First-principles data

Crystal; Space group; Functional; Remark; ω_max(Γ) [cm-1]
SrAuPdSi2; No. 119; PET-OMAD-S (machine-learned potential); without LO-TO splitting; 346
Hf2VMo2; No. 166; HSE06; without LO-TO splitting; 229